compound  symmetry  theory  magnetic moment [μB per atom]
Nb<sub>2</sub>O<sub>14</sub>Ti<sub>3</sub>W  No. 11  r2SCAN+rVV10  0.00